BaPbAlBiO6 (F-43m) / DFT (r2SCAN) / volume: 13.1 Å³ per atom
MnPd4Cu4 (I4/mmm) / DFT (r2SCAN) / volume: 13.4 Å³ per atom
monoclinic Lu4S5O3 (Cm) / DFT-PBEsol / volume: 18.4 Å³ per atom
LiScAuAl (F-43m) / DFT (r2SCAN) / volume: 16.4 Å³ per atom